DFT results

tetragonal Al4AsS3 in I4/mmm, +1.2% uniaxial deformation along [001] / HSEsol / lowest optical phonon frequency at Γ (imaginary shown as negative) 54.84 1/cm
tetragonal ScCu4ZnAl2 in P4/mmm / PBEsol / lowest optical phonon frequency at Γ (imaginary shown as negative) 60.13 1/cm
rock-salt HfN in Fm-3m, +5.4% shear strain between [001] and [110] / r2SCAN / lowest optical phonon frequency at Γ (imaginary shown as negative) 486.9 1/cm
Y2Rh2In in Immm / PBEsol / lowest optical phonon frequency at Γ (imaginary shown as negative) 84.28 1/cm / electron-phonon coupling constant λ 0.436 / conduction-electron mean free path at 300 K 5.529 nm